{"formula": "adsorbate-free Ir (111) facet", "case": "Br atom (bonded to Ti) of intact adsorbed TiBr4, coverage 0.98 per nm²", "xc": "r2SCAN ΔSCF on r2SCAN+rVV10 geometries", "remark": "not checked against measurements", "Br 3d5/2 BE shift (after adding the work function of the surface without adsorbates, reference: Br attached to Ti in TiBr4 vapor) [eV]": -2.40, "Br 3d5/2 BE shift, initial-state part (adsorbate-free surface WF added, reference: Br bonded to Ti in gas-phase TiBr4) [eV]": -0.45, "electronic relaxation part of the work-function-corrected bromine 3d5/2 XPS shift vs. Br attached to Ti in TiBr4 vapour (Φ of the adsorbate-free surface added) [eV]": -1.95}
{"formula": "bare Cu(111)", "case": "Br atom (in BrGa; bonded to Ga) of reacted GaBr3 (split into BrGa (on Cu) and 2 × Br (on Cu)), coverage 1.14 per nm²", "xc": "r2SCAN ΔSCF on r2SCAN+rVV10 geometries", "remark": "not checked against measurements; other products may be lower; a charge-transfer final state, so the main line may lie higher", "Br 3d5/2 BE shift (after adding the work function of the surface without adsorbates, reference: Br attached to Ga in GaBr3 vapor) [eV]": -2.62, "electronic relaxation part of the work-function-corrected bromine 3d5/2 XPS shift vs. Br attached to Ga in GaBr3 vapour (Φ of the adsorbate-free surface added) [eV]": -2.18}
{"formula": "hydroxyl-covered (0001) face of alpha-Al2O3 bearing 15.3 bridged OH groups per square nanometre", "case": "Br atom (bonded to Ga; accepting 2 H bonds from O; one of 3 alike) of intact adsorbed GaBr3, coverage 0.73 per nm²", "xc": "HSE06 ΔSCF on r2SCAN+rVV10 geometries", "remark": "not checked against measurements", "Br 3d5/2 core-level shift (CLS) from the line of Br bound to Ga in gas-phase GaBr3 [eV]": -2.45}